Task: estimate the LDA result for a (10-10)-oriented slab of Pd2LaMgGe2 (thickness t ≈ 8 Å (ordered-cell indices)).
Answer: workfunction 4.75 eV